Computed values

Crystal, Space group, Functional, Elongation of the equilibrium shape, Flatness of the equilibrium shape, Share of the equilibrium shape on its main form of face [%], Mean surface energy of the equilibrium shape [J/m²], Formation energy of a 5 nm particle [eV per atom], Sphericity of the equilibrium shape
SbSe2, C2/m, r2SCAN+rVV10, 1.1, 1.31, 29, 0.28, -0.134, 0.89